| Formula | System | Functional | Remark | Result |
|---|---|---|---|---|
| atomic Cl adsorbed on α-cristobalite SiO2(101) with 4.9 single silanols per nm² | coverage 0.61 per nm² | RPBE-D3//r2SCAN+rVV10 | the same calculation in r2SCAN+rVV10 missed its lab check | adsorption energy E_ads (negative = exothermic) -0.42 eV; binding energy relative to ½ Cl₂ (negative = more stable than ½ Cl₂) 0.88 eV |
| SiMe3(NMe2) adsorbed on bare GaAs(110) | coverage 0.74 per nm², intact | rev-vdW-DF2//r2SCAN+rVV10 | the same calculation in r2SCAN+rVV10 missed its lab check | adsorption energy E_ads (negative = exothermic) -0.81 eV |
| atomic N adsorbed on hydroxylated bixbyite In2O3(111), with 3.4 bridging OH per nm² | coverage 0.56 per nm² | RPBE-D3//r2SCAN+rVV10 | not checked against measurements; the gap nearly closes, so it's sensitive to the cell and method; a bond of the surface opens | adsorption energy E_ads (negative = exothermic) -2.13 eV; binding energy relative to ½ N₂ (negative = more stable than ½ N₂) 2.92 eV |
| CoCp(CO)2 adsorbed on bare AlN(10-10) | coverage 1.08 per nm², intact | HSE06-D3//r2SCAN+rVV10 | not checked against measurements | adsorption energy E_ads (negative = exothermic) -3.67 eV |
| MeOH adsorbed on bare hexagonal La2O3(0001) | coverage 0.83 per nm², intact | ωB97M-V//r2SCAN+rVV10 | at best metastable, as a reacted form is lower in r2SCAN+rVV10 | adsorption energy E_ads (negative = exothermic) -0.77 eV |
| HCl adsorbed on the Al-terminated Al₃Ti(110) surface | - | rev-vdW-DF2 | this method missed its lab check | E_ads (negative if bound) -0.25 eV |
| HfCl4 adsorbed on hydroxylated tetragonal SrTiO3(001), SrO-ended, with 3.3 OH that bridge two Sr and 3.3 lattice OH per nm² | coverage 0.83 per nm², intact | rev-vdW-DF2//r2SCAN+rVV10 | not checked against measurements; the real surface's reconstruction is left out; the surface is metastable, as it has a lower form; a bond of the surface opens | adsorption energy E_ads (negative = exothermic) -3.61 eV |
| Si(OEt)4 adsorbed on a free monolayer of MoS2 | coverage 0.72 per nm², intact | HSE06-D3//r2SCAN+rVV10 | not checked against measurements | adsorption energy E_ads (negative = exothermic) -1.01 eV |
| SiH₃(NiPr₂) on clean β-Ga₂O₃(010) | coverage 0.73 per nm², intact | rev-vdW-DF2//r2SCAN+rVV10 | not checked against measurements; partly dissociated, with a bond stretched by over 18%; the surface is metastable, as it has a lower form; at best metastable, as a reacted form is lower in r2SCAN+rVV10 | adsorption energy E_ads (negative = exothermic) -1.51 eV |
| CF₂ adsorbate on an unpassivated Si₀.₅Ge₀.₅(100) substrate, p(2×2) buckled-dimer reconstruction | coverage 0.82 per nm², intact | RPBE-D3//r2SCAN+rVV10 | the same calculation in r2SCAN+rVV10 missed its lab check; one random arrangement of the alloy | adsorption energy E_ads (negative = exothermic) -1.64 eV |
| aniline adsorbed on fluorinated α-Al2O3(0001), with 15.3 bridging F per nm² | coverage 0.73 per nm², intact | RPA@PBEsol//r2SCAN+rVV10 | not checked against measurements | adsorption energy E_ads (negative = exothermic) -0.32 eV |
| SiH3(NMe2) adsorbed on θ-TaN(0001), with a full layer of NH in the places of the next N | coverage 1.12 per nm², intact | r2SCAN+rVV10 | not checked against measurements; an idealized termination | adsorption energy E_ads (negative = exothermic) -0.49 eV |